DFT results

| crystal | system | method | remark | longest Si-H bond length within the adsorbate [Å] | Si-Si bond length within the adsorbate [Å] |
|---|---|---|---|---|---|
| Si2H6 adsorbed on Co/Si-terminated CoSi(100) precovered with 8.5 Cl per nm² | 1.17 nm² cell | rev-vdW-DF2 | the surface itself rearranges; it may split as it lands | 1.50 | 2.35 |